{"formula": "SrZn2BeO4", "sg": "I-42m", "xc": "DFT-r2SCAN", "lattice thermal conductivity along the most conductive direction at 300 K (BTE, r2SCAN) [W/(m K)]": 8.30}
{"formula": "strontium tin oxide (SrSn3O4)", "sg": "P-62c", "xc": "HSEsol", "ε∞": 5.74, "wavenumber of the lowest optical phonon at the Γ point [cm⁻¹]": -98, "highest phonon frequency at Γ with the non-analytical term correction [cm⁻¹]": 672}
{"formula": "epsilon-Ag3Sn", "sg": "Pmmn", "xc": "phonons alone in r²SCAN, at 300 K", "electron λ_mfp (300 K, r2SCAN) [nm]": 13.6}
{"formula": "TeSe", "sg": "P1", "case": "(110)-oriented surface", "xc": "r²SCAN+rVV10", "γ_surf [J/m²]": 0.24}
{"formula": "Sr4Se3", "sg": "R-3m", "xc": "r²SCAN+rVV10", "crystallographic density Dx [g/cm3]": 4.05, "E_compound − E_competing phases [meV atom⁻¹]": 44, "atomization energy per atom [eV atom⁻¹]": 4.26, "D(EF) [per eV per atom]": 0.19}
{"formula": "MgGaF5", "sg": "C2221", "case": "(130) surface", "xc": "DFT-r2SCAN", "γ_surf [J/m²]": 0.75}
{"formula": "BiGaO3", "sg": "Pcca", "xc": "DFT-HSE06", "electron Fermi-surface complexity factor calculated with the HSE06 hybrid functional": 1, "smallest principal electron effective mass (HSE06) [mₑ]": 0.36, "largest principal electron effective mass (HSE06) [mₑ]": 0.42, "HSE06 minimum direct CB1–CB2 splitting near the CBM [eV]": 1.47, "assured Fermi surface complexity factor for electrons from HSE06": 1, "assured electron density-of-states effective mass (HSE06) [mₑ]": 0.38}
{"formula": "BaZnOS", "sg": "Cmcm", "case": "gap: HSE06, wavelength: 589, thickness: 500", "xc": "DFT-r2SCAN", "calculated Kane parameter Ep for the transition across the lowest direct bandgap [eV]": 1.24}